formula & space group & system & method & remark & ΔE$_{sub}$ [eV] \\
\hline
Ge & P43212 & Bi substituting for Ge (site 1 of 2), 1 in 48 & HSE06 hybrid DFT & doubtful: it includes the strain energy of another functional's geometry & 1.27 \\
ordered Ge$_{0.2}$Si$_{0.8}$ & No. 88 & antimony at the germanium position, 1 in 8 & PET-MAD-S 1.6 (machine-learned potential) & - & 0.64 \\
Ba$_{2}$Ca$_{2}$SbBiS & No. 107 & nitrogen at the sulfur position, 1 in 5 & GGA-PBEsol & doubtful & 1.79 \\
Sr2LaInTe4 & P2/m & Se substituting for Te (next to 2 In, 1 La and 3 Sr), 1 in 16 & r²SCAN+D3(BJ) & doubtful: it includes the strain energy of another functional's geometry & -0.51 \\
CsHSe & No. 160 & antimony at the selenium position, 1 in 16 & r²SCAN+D3(BJ) & - & 2.68 \\
Cd$_{4}$KP$_{3}$ & No. 166 & gallium at the cadmium position (3-fold site), 1 in 16 & HSE06 hybrid DFT & doubtful & 0.63 \\
In4Ga4As7Sb & Pm & Pb substituting for In (site 4 of 4), 1 in 8 & r²SCAN+SOC & doubtful: it includes the strain energy of another functional's geometry & 1.48 \\
BiLa$_{3}$O & No. 166 & tungsten at the bismuth position, 1 in 7 & r²SCAN+rVV10 & - & 3.88 \\
KIO$_{3}$ & No. 161 & cadmium at the potassium position, 1 in 6 & DFT-LDA & doubtful: it includes the strain energy of another functional's geometry & 2.79 \\
La$_{2}$SiO$_{5}$ & No. 14 & calcium at the lanthanum position (8-fold site), 1 in 8 & HSE06 hybrid DFT & - & 4.41 \\
Al$_{4}$CoIr$_{2}$La & No. 166 & ruthenium at the iridium position, 1 in 8 & GGA-PBEsol & - & 0.92 \\
AlMoNbC & No. 186 & chromium at the molybdenum position, 1 in 8 & MACE-MPA-0 (machine-learned potential) & - & 0.02 \\